DFT results

Crystal, Space group, Case, Method, AMSET-calculated p-type power factor maximized over carrier concentration at 300 K [μW/(cm K²)], "ZT_max (p-type, T = 300 K, κph assumed)"
ZnBe₄S₅, Imm2, "temperature: 300, bands: hse06, carriers: holes, doping: 19", "AMSET (r2SCAN's bands fitted to HSE06's, with spin-orbit coupling)", 11.0, 0.28